{"compound": "alpha-cristobalite SiO₂ (101) surface carrying 4.9 × 10¹⁴ single silanols/cm²", "system": "band of the antisymmetric C-H stretch of CH3 bonded to Hf (2 modes per cell) at the reacting site after the step O-H* + Hf(MeCp)2Me(OMe) → O-Hf(MeCp)Me(OMe)* + MeCpH, 1.6 nm² supercell", "method": "rev-vdW-DF2", "remark": "not checked against measurements; the product may have lower forms", "IIR per cell (E ⊥ surface) [km/mol]": 5.1}
{"compound": "β-Si3N4(0001) with 6.0 NH2 and 6.0 NH per nm²", "system": "band of the antisymmetric N-H stretch of weakly hydrogen-bonded NH2 bonded to Hf and Si (one mode per cell) at the reacting site before the step N-Hf(NH2)(NEtMe)2* + NH3 → N-Hf(NH2)2(NEtMe)* + HNEtMe (earlier: Hf(NEtMe)4 binds at N-H and loses NEtMe as HNEtMe, then NH3 replaces the grafted group's NEtMe with NH2, releasing HNEtMe), 1.5 nm² cell", "method": "rev-vdW-DF2", "remark": "not checked against measurements", "IIR per cell (E ⊥ surface) [km/mol]": 0.3}
{"compound": "amorphous InGaZnO4 with 6.9 OH per nm²", "system": "band of the Si-O stretch of O bonded to Ga and Si (mixed with the Ga-O stretch of O bonded to Ga and Si; one mode per cell) at the reacting site before the step O-SiH3* + H2O → O-SiH2(OH)* + H2 (earlier: SiH3(NiPr2) binds at O-H and loses NiPr2 as HNiPr2), 1.2 nm² cell", "method": "rev-vdW-DF2", "remark": "not checked against measurements; one small patch, and a learned potential made the glass", "IIR per cell (E ⊥ surface) [km/mol]": 37}
{"compound": "bare Si(100), with buckled dimers (p(2×2))", "system": "band of the symmetric Hf-C stretch of CH bonded to two C and Hf (one mode per cell) at the reacting site after the step HfCp(NMe2)3 → Hf(C5H5)(NMe2)2* + NMe2*, 1.2 nm² cell", "method": "rev-vdW-DF2", "remark": "not checked against measurements; the product may have lower forms", "IIR per cell (E ⊥ surface) [km/mol]": 0.3}